First-principles data

amorphous Al2O3/bixbyite In2O3(001) heterostructure containing a near-interface N_O center with extra H, 0.1 Å deep in bixbyite-phase In2O3, relative to interface 1; hybrid DFT (HSE06) (remark: one site in one model; includes a wider rearrangement of the stack; not checked against measurements); binding energy (positive if bound) relative to interstitial H 7.3 Å into the bixbyite In2O3 (Fermi level at mid-gap of bixbyite In2O3) 0.35 eV